r2SCAN predicts that single hydrogen atom at an oxygen vacancy site in amorphous In-Ga-Zn oxide, cation ratio In:Ga:Zn = 2:1:1 (EF at the CBM, chemical potentials referenced to ½O2 and ½H2) (remark: a learned potential made the glass; not checked against measurements; some of its traps are shallow in r2SCAN, and may ionise in a larger cell) has a standard deviation of the defect formation energy across sites (q = -1) of 0.49 eV. r2SCAN gives a single N-for-O substitution in an amorphous oxide with cation composition In:Ga:Zn = 2:1:3 (EF at the CBM, chemical potentials referenced to ½N2 and ½O2) (remark: a learned potential made the glass; not checked against measurements, and a related check on crystals missed) a standard deviation of the defect formation energy across sites (q = +1) of 0.47 eV and a standard deviation of the defect formation energy across sites (q = -1) of 0.32 eV. HSE06 (relaxed in HSE06) predicts that a substitutional chlorine impurity (Cl_O) in an amorphous oxide of Ga and Zn in the atomic ratio 1:5 (EF at the CBM, chemical potentials referenced to ½Cl2 and ½O2) (remark: a learned potential made the glass; not checked against measurements) has a standard deviation of the defect formation energy across sites (q = +1) of 0.62 eV. HSE06 gives single hydrogen atom at an oxygen vacancy site in amorphous In-Ga-Zn oxide, cation ratio In:Ga:Zn = 4:1:1 (EF at the CBM, chemical potentials referenced to ½O2 and ½H2) (remark: a learned potential made the glass; not checked against measurements; some of its traps are shallow in r2SCAN, and may ionise in a larger cell) a standard deviation of the defect formation energy across sites (q = -1) of 0.48 eV. r2SCAN predicts that interstitial H in amorphous InGaZnO4 of low density (5.53 g/cm³) (Fermi level at the conduction band minimum, against ½H2) (remark: a learned potential made the glass; not checked against measurements; some of its traps are shallow in r2SCAN, and may ionise in a larger cell) has a standard deviation of the defect formation energy across sites (q = -1) of 0.33 eV. DD-PBE0 predicts that interstitial H in amorphous Ga-Zn oxide (Ga:Zn = 5:1) (Fermi level at the conduction band minimum, against ½H2) (remark: a learned potential made the glass; not checked against measurements) has a standard deviation of the defect formation energy across sites (q = +1) of 0.22 eV and a σ(E_form) over sites (q = -1, hydride only at q = -1) of 0.32 eV. HSE06 gives an O vacancy that has trapped two H in amorphous In–Ga–Zn oxide of composition In:Ga:Zn = 5:1:6 (EF at the CBM, chemical potentials referenced to ½O2 and ½H2) (remark: a learned potential made the glass; not checked against measurements) a standard deviation of the defect formation energy across sites (q = +2) of 0.53 eV. HSE06 predicts that an O vacancy with one H inside, in amorphous GaZnO (cation ratio Ga:Zn = 1:2) (EF at the CBM, chemical potentials referenced to ½O2 and ½H2) (remark: a learned potential made the glass; not checked against measurements) has a standard deviation of the defect formation energy across sites (q = +1) of 0.34 eV. HISS predicts that interstitial H in amorphous In-Ga-Zn-O with an In:Ga:Zn atomic ratio of 5:1:3 (Fermi level at the conduction band edge, relative to ½H2) (remark: a learned potential made the glass; not checked against measurements; some of its traps are shallow in r2SCAN, and may ionise in a larger cell) has a standard deviation of the defect formation energy across sites (q = -1) of 0.32 eV. HSE06 predicts that a single Cl-for-O substitution in an amorphous oxide with cation composition In:Ga:Zn = 1:1:2 (EF at the CBM, chemical potentials referenced to ½Cl2 and ½O2) (remark: a learned potential made the glass; not checked against measurements; some of its traps are shallow in r2SCAN, and may ionise in a larger cell) has a standard deviation of the defect formation energy across sites (q = -1) of 1.2 eV. HSE06 (relaxed in HSE06) gives F on O's site in amorphous In-Ga oxide (In:Ga = 2:1) (Fermi level at the conduction band minimum, against ½F2 and ½O2) (remark: a learned potential made the glass; not checked against measurements; some of its traps are shallow in r2SCAN, and may ionise in a larger cell) a standard deviation of the defect formation energy across sites (q = -1) of 0.54 eV. HSE06 (relaxed in HSE06) predicts that oxygen vacancy (V_O) in amorphous indium gallium zinc oxide with In:Ga:Zn = 1:3:6 (Fermi level at the conduction band edge, relative to ½O2) (remark: a learned potential made the glass; not checked against measurements; some of its traps are shallow in r2SCAN, and may ionise in a larger cell) has a standard deviation of the defect formation energy across sites (q = 0) of 0.27 eV.